Computed values

| formula | system | theory | remark | result |
|---|---|---|---|---|
| SiCl2CH2CHCH2 on Si-terminated MnP-type RhSi(011), axes b < a < c | - | r2SCAN+rVV10//rev-vdW-DF2 | the same calculation in rev-vdW-DF2 missed its lab check; some starts fell apart, so it may be short-lived | formation energy with CH4(g), SiH4(g), HCl(g) and H2(g) as reference species -0.55 eV |
| RuCl adsorbed on the (100) facet of RuAl with Al as the terminating layer | - | RPBE//rev-vdW-DF2 | the same calculation in rev-vdW-DF2 missed its lab check | formation energy relative to Ru(s), HCl(g) and H2(g) -0.66 eV |
| CH3CNC* on Ru(0001) | - | optB88-vdW//rev-vdW-DF2 | the same calculation in rev-vdW-DF2 missed its lab check | formation energy relative to CH4(g), NH3(g) and H2(g) 3.44 eV |
| Ti(CH3CH(CH3)O)(CH3C(CH3)O) adsorbed on Al-terminated Al3Ti(110) | - | RPBE//rev-vdW-DF2 | the same calculation in rev-vdW-DF2 missed its lab check; the program warned about an electronic state | formation energy relative to Ti(s), CH4(g), H2O(g) and H2(g) 3.69 eV |
| interstitial O2 in an amorphous In–Ga–Zn oxide with atomic ratio In:Ga:Zn = 2:1:3 | void-adjacent site, q = 0 geometry: triplet O2, d(O–In) = 2.63 Å, no metal bond on the second O, E_F = E_CBM, referenced to gas-phase O2 | HISS | a learned potential made the glass; not checked against measurements, and a related check on crystals missed; without dispersion; one site in one model | energy of formation for charge state 0 1.81 eV; energy of formation for charge state -1 0.76 eV; energy of formation for charge state -2 -0.40 eV |
| Cl_O defect in a-Ga-Zn-O (Ga/Zn = 1/1) | O site, d(O–Ga) = 1.84, 1.89 Å and d(O–Zn) = 1.91 Å in the pristine structure, E_F = E_CBM, chemical potentials from ½Cl2 and ½O2 | r2SCAN | a learned potential made the glass; not checked against measurements; one site in one model | energy of formation for charge state +1 2.11 eV |
| CH2CHCHC(ads) on TiN(100) with N/Ti termination | - | optB88-vdW//rev-vdW-DF2 | the same calculation in rev-vdW-DF2 missed its lab check | E_f (vs. CH4(g), H2(g)) 5.29 eV |
| interstitial H near the interface of amorphous Al2O3 on amorphous InGaZnO4 | 5.2 Å into the amorphous Al2O3 from interface 2, bonded to 1 O at charge +1, bonded to 1 Al at charge -1, Fermi level at the VBM of amorphous InGaZnO4, against H2 molecules | HSE06 | one site in one model; not checked against measurements | formation energy for a defect charge of +1 -3.05 eV; formation energy for a defect charge of 0 2.52 eV; formation energy for a defect charge of -1 4.43 eV |
| CH3NCH(ads) on RhAl(110) with Al/Rh termination | - | rev-vdW-DF2 | this method missed its lab check | formation energy relative to CH4(g), NH3(g) and H2(g) 1.92 eV |
| one added water molecule (whole or as two hydroxyls) in amorphous Ga-Zn oxide (Ga:Zn = 2:1) | at a site beside a void where it rests at charge 0 as two hydroxyls, with O bonded to Ga at 1.87 Å, Zn at 2.06 Å, and O bonded to Ga at 1.88 Å, Zn at 2.05 Å, Fermi level at the conduction band minimum, against water vapour | HSE06 | a learned potential made the glass; not checked against measurements, and a related check on crystals missed; without dispersion; one site in one model | energy of formation for charge state 0 -0.75 eV |
| F_i in a-InGaZnO4 (quench rate 3 K/ps) | mean over sites, Fermi level at the conduction band minimum, against ½F2 | DD-PBE0 | a learned potential made the glass; not checked against measurements | energy of formation for charge state -1 -3.44 eV |
| CHCHCCCHC* on Ir(211) | - | RPBE//rev-vdW-DF2 | the same calculation in rev-vdW-DF2 missed its lab check | E_f (vs. CH4(g), H2(g)) 7.82 eV |
| Ni(tmeda)Cl adsorbed on Ni-terminated δ-Ni2Si(100) (axes b < a < c) | tmeda: tetramethylethylenediamine | r2SCAN+rVV10//rev-vdW-DF2 | the same calculation in rev-vdW-DF2 missed its lab check; some starts fell apart, so it may be short-lived | formation energy (reference states: Ni(s), CH4(g), NH3(g), HCl(g), H2(g)) 2.73 eV |
| silicon vacancy (V_Si) in the vicinity of the Si(110)-SiO2 interface | 1.0 Å into the Si from interface 1, at a site bonded to 1 O + 3 Si, Fermi level at the VBM of Si, against Si | HISS | one site in one model; includes a wider rearrangement of the stack; not converged with the cell's size; not checked against measurements | formation energy for a defect charge of +2 2.05 eV |
| Zn(N(CH3)2) adsorbed on Mo(110) | - | RPBE//rev-vdW-DF2 | the same calculation in rev-vdW-DF2 missed its lab check | formation energy relative to Zn(s), CH4(g), NH3(g) and H2(g) 1.84 eV |
| SiH adsorbed on Rh(211) precovered with 20.6 Si per nm² | 1.07 nm² cell | optB88-vdW//rev-vdW-DF2 | the same calculation in rev-vdW-DF2 missed its lab check on clean surfaces; the surface itself rearranges; the layer rearranges into a lower form than its reference; the layer has a lower arrangement that the search missed | E_f (vs. SiH4(g), H2(g)) -0.35 eV; adsorption energy difference from the bare surface (positive if weaker) 2.13 eV |
| CHCN adsorbed on Ni(111) | - | RPBE//rev-vdW-DF2 | the same calculation in rev-vdW-DF2 missed its lab check | formation energy relative to CH4(g), NH3(g) and H2(g) 4.49 eV |
| interstitial O in amorphous In-Zn oxide (In:Zn = 2:1) | at a site where it rests at charge 0 as a peroxide ion, with O bonded to Zn at 2.08 Å, In at 2.18 Å, In at 2.44 Å, and O bonded to In at 2.26 Å, In at 2.27 Å, Fermi level at the conduction band minimum, against ½O2 | HSE06 | a learned potential made the glass; not checked against measurements, and a related check on crystals missed; a single hole may be bound too weakly; one site in one model; includes a lasting rearrangement of the glass | energy of formation for charge state -1 0.89 eV |
| Si-terminated PtSi(011) slab (axes b < a < c) carrying adsorbed BO | - | r2SCAN+rVV10//rev-vdW-DF2 | the same calculation in rev-vdW-DF2 missed its lab check | formation energy relative to BH3(g), H2O(g) and H2(g) -1.75 eV |
| TiBr adsorbed at the Al-terminated γ-TiAl(110) surface | - | optB88-vdW//rev-vdW-DF2 | the same calculation in rev-vdW-DF2 missed its lab check | formation energy relative to Ti(s), HBr(g) and H2(g) -1.81 eV |
| NiH(tmeda)Cl adsorbed on Al/Ni-terminated NiAl(110) | tmeda: tetramethylethylenediamine | optB88-vdW//rev-vdW-DF2 | the same calculation in rev-vdW-DF2 missed its lab check | formation energy (reference states: Ni(s), CH4(g), NH3(g), HCl(g), H2(g)) 2.89 eV |
| a-InGaZnO (In:Ga:Zn = 2:1:1) with one O atom replaced by F | on a fourfold O site with Zn (1.91, 1.95 Å) and In (2.13, 2.14 Å) neighbors in the pristine host, Fermi energy at the conduction band edge, with respect to ½F2 and ½O2 | HISS | a learned potential made the glass; not checked against measurements; one site in one model; may include the glass's own relaxation | energy of formation for charge state +1 -0.04 eV |
| SiH2 adsorbed on the (10-12) facet of TaSi2 with Si as the terminating layer | - | optB88-vdW//rev-vdW-DF2 | the same calculation in rev-vdW-DF2 missed its lab check | E_f (vs. SiH4(g), H2(g)) -0.65 eV |
| Ta(N(CH3)2)3N adsorbed on N-terminated ε-TaN(10-11) | - | RPBE//rev-vdW-DF2 | the same calculation in rev-vdW-DF2 missed its lab check | formation energy relative to Ta(s), CH4(g), NH3(g) and H2(g) 3.93 eV |